Computed values

Cs3AlH6 (Fm-3m) / hybrid DFT (HSE06) / calculated smallest valence-to-conduction band separation at the same k-point: 3.93 eV / calculated Eg (with SOC): 3.41 eV
Mg3Cr2O8 (C2221) / hybrid DFT (HSE06) / calculated smallest valence-to-conduction band separation at the same k-point: 2.13 eV
KAl9O14 (P21/c) / hybrid DFT (HSE06) / calculated smallest valence-to-conduction band separation at the same k-point: 6.06 eV / calculated Eg (with SOC): 6.05 eV
Sr3RhO6 (R-3) / DFT (r2SCAN) / calculated smallest valence-to-conduction band separation at the same k-point: 0.85 eV
C34H22N4O8 (P-1) / hybrid DFT (HSE06) / calculated smallest valence-to-conduction band separation at the same k-point: 3.45 eV / calculated Eg (with SOC): 3.45 eV
MnNbVO6 (P21/m) / hybrid DFT (HSE06) / calculated smallest valence-to-conduction band separation at the same k-point: 2.46 eV
BaSrSn2Se4 (P2/m) / hybrid DFT (HSE06) / calculated smallest valence-to-conduction band separation at the same k-point: 1.55 eV / calculated Eg (with SOC): 1.50 eV / calculated SOC-corrected minimum direct gap: 1.50 eV
C13H14Cl2CoN2 (P21/m) / hybrid DFT (HSE06) / calculated smallest valence-to-conduction band separation at the same k-point: 4.06 eV